Calculated properties

| Compound | Space group | Method | Result | observed |
|---|---|---|---|---|
| SnNbO3 | #13 | r²SCAN+rVV10 | calculated density 5.97 g cm⁻³; energy relative to the most stable decomposition products 45 meV per atom; crystal binding energy relative to isolated atoms 6.09 eV/atom; total density of states (TDOS) at E_F 0.07 per eV per atom | - |
| RuWO4 | #30 | r2SCAN | calculated density 9.17 g cm⁻³; crystal binding energy relative to isolated atoms 6.04 eV/atom; total density of states (TDOS) at E_F 0.174 per eV per atom | - |
| Al2RuVO6 | #146 | r²SCAN+U | calculated density 5.27 g cm⁻³; energy relative to the most stable decomposition products 138 meV per atom | - |
| W3O5 | #63 | r2SCAN | calculated density 11.17 g cm⁻³; energy relative to the most stable decomposition products 311 meV per atom; crystal binding energy relative to isolated atoms 6.42 eV/atom; total density of states (TDOS) at E_F 0.24 per eV per atom | - |
| YV6W | P21/m | r2SCAN | calculated density 7.46 g cm⁻³; energy relative to the most stable decomposition products 50 meV per atom; crystal binding energy relative to isolated atoms 4.99 eV/atom; total density of states (TDOS) at E_F 1.22 per eV per atom | - |
| Mg4Hf3VN8 | #166 | r2SCAN | calculated density 7.66 g cm⁻³; energy relative to the most stable decomposition products 66 meV per atom; crystal binding energy relative to isolated atoms 5.80 eV/atom; total density of states (TDOS) at E_F 0.06 per eV per atom | - |
| FeNi2Sn3 | #65 | r2SCAN | calculated density 8.37 g cm⁻³; crystal binding energy relative to isolated atoms 3.97 eV/atom; total density of states (TDOS) at E_F 0.462 per eV per atom | - |
| La4Ni5Ru | #12 | r2SCAN | calculated density 8.19 g cm⁻³; energy relative to the most stable decomposition products 5 meV per atom; crystal binding energy relative to isolated atoms 4.81 eV/atom; total density of states (TDOS) at E_F 0.58 per eV per atom | - |
| NiPd3Cu2 | #123 | r2SCAN | calculated density 10.63 g cm⁻³ | - |
| BaTi2Se5 | #164 | r²SCAN+rVV10 | calculated density 5.32 g cm⁻³; energy relative to the most stable decomposition products 35 meV per atom; crystal binding energy relative to isolated atoms 4.76 eV/atom; total density of states (TDOS) at E_F 0.16 per eV per atom | - |
| YC3N5 | #10 | r²SCAN+rVV10 | calculated density 2.62 g cm⁻³; energy relative to the most stable decomposition products 88 meV per atom; crystal binding energy relative to isolated atoms 6.24 eV/atom; total density of states (TDOS) at E_F 0.01 per eV per atom | - |
| Cu9Ge | #11 | r2SCAN | calculated density 9.09 g cm⁻³; energy relative to the most stable decomposition products 5 meV per atom; crystal binding energy relative to isolated atoms 3.89 eV/atom; total density of states (TDOS) at E_F 0.26 per eV per atom | - |
| Ga8C | #5 | r2SCAN | calculated density 5.74 g cm⁻³; energy relative to the most stable decomposition products 34 meV per atom; crystal binding energy relative to isolated atoms 3.34 eV/atom; total density of states (TDOS) at E_F 0.14 per eV per atom | - |
| SrCdAlF7 | #14 | r2SCAN | calculated density 4.66 g cm⁻³; energy relative to the most stable decomposition products 42 meV per atom; crystal binding energy relative to isolated atoms 4.81 eV/atom | - |
| WOI2 | #12 | r²SCAN+rVV10 | calculated density 6.84 g cm⁻³; energy relative to the most stable decomposition products 145 meV per atom; crystal binding energy relative to isolated atoms 4.32 eV/atom; total density of states (TDOS) at E_F 0.27 per eV per atom | - |
| NbCo2As3 | #62 | r²SCAN+rVV10 | calculated density 8.18 g cm⁻³; total density of states (TDOS) at E_F 0.64 per eV per atom | - |
| ScFeC2 | P4/nmm | r2SCAN | calculated density 5.01 g cm⁻³; energy relative to the most stable decomposition products 38 meV per atom; crystal binding energy relative to isolated atoms 6.27 eV/atom; total density of states (TDOS) at E_F 0.27 per eV per atom | - |
| ZnHfN | Ibam | r2SCAN | calculated density 11.44 g cm⁻³; energy relative to the most stable decomposition products 67 meV per atom; crystal binding energy relative to isolated atoms 5.42 eV/atom; total density of states (TDOS) at E_F 0.29 per eV per atom | - |
| ordered PaSe0.8S0.2 | #166 | r2SCAN | calculated density 10.56 g cm⁻³; energy relative to the most stable decomposition products 3 meV per atom; crystal binding energy relative to isolated atoms 5.93 eV/atom; total density of states (TDOS) at E_F 1.15 per eV per atom | - |
| LiPN2 | Pna21 | r2SCAN | calculated density 2.94 g cm⁻³; energy relative to the most stable decomposition products -213 meV per atom; crystal binding energy relative to isolated atoms 4.60 eV/atom | - |
| chalcopyrite LiInTe2 | I-42d | r²SCAN+rVV10 | calculated density 4.79 g cm⁻³; energy relative to the most stable decomposition products -31 meV per atom; crystal binding energy relative to isolated atoms 3.07 eV/atom | density 4.87 g/cm³ (tetragonal) |
| ZnMnSe2 | #122 | r2SCAN | calculated density 4.85 g cm⁻³; energy relative to the most stable decomposition products 8 meV per atom; crystal binding energy relative to isolated atoms 3.33 eV/atom | Zn0.5Mn0.5Se (alloy, wurtzite, P63mc): density 4.7869 g/cm³ (X-ray density, X-ray diffraction) |
| ramsdellite-type titanium dioxide | - | r2SCAN | calculated density 3.90 g cm⁻³; energy relative to the most stable decomposition products 57 meV per atom; crystal binding energy relative to isolated atoms 6.72 eV/atom | density 3.87 g/cm³ (TiO2-R (ramsdellite)); TiO2 (rutile, P42/mnm): cohesive energy 6.6 eV per atom |
| AgBiTeSe | #160 | r²SCAN+rVV10 | calculated density 8.16 g cm⁻³; energy relative to the most stable decomposition products 24 meV per atom; crystal binding energy relative to isolated atoms 2.98 eV/atom | - |